| Crystal | Space group | Method | Remark | Result | measured |
|---|---|---|---|---|---|
| rhombohedral Mn6Fe7 | R-3m | r²SCAN | - | density 7.17 g/cm³; energy above competing phases 35 meV/atom; cohesive energy 3.97 eV/atom; states at Fermi level 0.52 per eV per atom | - |
| orthorhombic Be2Ge3O8 | Pmn2_1 | r²SCAN | - | volume 8.6 Å³ per atom | - |
| KPt2S3 | R-3m | HSE06 with spin-orbit coupling where it matters, at 300 K | - | density-of-states mass of the electrons in HSE06 1.14 mₑ | - |
| cubic TiAl3 (1 1 1) | - | r²SCAN | - | surface energy 1.07 J/m² | - |
| trigonal CuSbTe2 (01-13) | P3m1 | r²SCAN | - | surface energy 0.21 J/m² | - |
| alpha-Al | - | r2SCAN, quasi-harmonic to first order | - | mean linear thermal expansion at 300 K by r2SCAN 17.0 10⁻⁶/K; mean linear thermal expansion from 300 to 1000 K by r2SCAN 18.5 10⁻⁶/K; mean Grüneisen parameter at 300 K by r2SCAN 1.94; thermal pressure coefficient at 300 K by r2SCAN 4.56 MPa/K | linear thermal expansion coefficient = 23.5 10⁻⁶/K (typical building material), Grüneisen parameter = 2.17 (298 K, from thermal expansion data) |
| CuAuB2Se4 | I-4 | r²SCAN | - | bulk modulus 93 GPa | - |
| orthorhombic K2Te2 | Pbam | r2SCAN+rVV10 | - | bulk modulus 18 GPa | - |
| rhombohedral CuZnVO4 | R-3 | r2SCAN+U | - | bulk modulus 95 GPa | - |
| rhombohedral TiVO3 | R3c | r²SCAN | - | Debye mean of the sound speeds 4.78 km/s; highest sound speed in any direction 8.69 km/s; lowest sound speed in any direction 3.95 km/s; acoustic impedance of a polycrystal 39.7 MRayl; least lattice thermal conductivity at 300 K by Cahill's model 1.46 W/(m K) | - |
| InGa3N4 | P63mc | r²SCAN | - | lattice thermal conductivity in its best direction at 300 K by the Boltzmann equation in r2SCAN 88.44 W/(m K) | - |
| rhombohedral AgInS2 | R-3m | r²SCAN | without LO-TO splitting | top optical phonon 279 cm⁻¹ | - |